{"compound": "Zn3Cd2S4Se", "space_group": "R3m", "method": "PBEsol", "bulk modulus [GPa]": 67}
{"compound": "Nb5Ta2Ti", "space_group": "I4/mmm", "method": "PBEsol", "bulk modulus [GPa]": 181}
{"compound": "ZnBeI4", "space_group": "I222", "method": "SevenNet-l3i5+D3(BJ) (machine-learned potential)", "bulk modulus [GPa]": 9}
{"compound": "Ti3Cu3NbTa", "space_group": "P4mm", "method": "PET-OMAD-S (machine-learned potential)", "bulk modulus [GPa]": 141}
{"compound": "PdGe2TeS4Se", "space_group": "P1", "method": "rVV10", "bulk modulus [GPa]": 38}
{"compound": "Mn3Nb2V", "space_group": "P4/mmm", "method": "PET-OMat-S (machine-learned potential)", "bulk modulus [GPa]": 208}
{"compound": "CdLaAsO", "space_group": "P4/nmm", "method": "PBEsol", "bulk modulus [GPa]": 70}
{"compound": "RhLiS2", "space_group": "R-3m", "method": "PET-MAD-S 1.6 (machine-learned potential)", "bulk modulus [GPa]": 71}
{"compound": "GaInSc2Sr2", "space_group": "Imma", "method": "PBEsol", "bulk modulus [GPa]": 37}
{"compound": "NiPt3Si8", "space_group": "Pm-3m", "method": "PET-OMAD-S (machine-learned potential)", "bulk modulus [GPa]": 151}
{"compound": "Ca4Li2Na2SbAsP2", "space_group": "Pm", "method": "HSEsol", "bulk modulus [GPa]": 38}
{"compound": "AuIn4Sb5", "space_group": "R3m", "method": "PET-OMat-S (machine-learned potential)", "bulk modulus [GPa]": 40}
{"compound": "AgCoMg2", "space_group": "P4/mmm", "method": "PBEsol", "bulk modulus [GPa]": 86}
{"compound": "Cu4CdSrO6", "space_group": "Pmm2", "method": "MACE-MPA-0 (machine-learned potential)", "bulk modulus [GPa]": 72}
{"compound": "Mo5Al", "space_group": "Cmmm", "method": "HSE06", "bulk modulus [GPa]": 245}
{"compound": "AuLaO3", "space_group": "P2_1/m", "method": "PBEsol", "bulk modulus [GPa]": 106}
{"compound": "LaZn2Si2", "space_group": "P4/mmm", "method": "HSE06", "bulk modulus [GPa]": 85}
{"compound": "Cu2Ag3Zr3", "space_group": "P-62m", "method": "PBEsol", "bulk modulus [GPa]": 121}
{"compound": "WV7", "space_group": "I4/mmm", "method": "PET-OMat-S (machine-learned potential)", "bulk modulus [GPa]": 179}
{"compound": "GaAlZn3CdNa2O8", "space_group": "P1", "method": "PBEsol", "bulk modulus [GPa]": 109}
{"compound": "IrBa2O3", "space_group": "Immm", "method": "PBEsol", "bulk modulus [GPa]": 112}
{"compound": "Sc2AsPSe8", "space_group": "C2", "method": "rVV10", "bulk modulus [GPa]": 32}
{"compound": "CaSr2BaSe4", "space_group": "P2/m", "method": "PET-OMAD-S+D3(BJ) (machine-learned potential)", "bulk modulus [GPa]": 49}
{"compound": "HfAg2MgTe4", "space_group": "I-42m", "method": "PBEsol", "bulk modulus [GPa]": 44}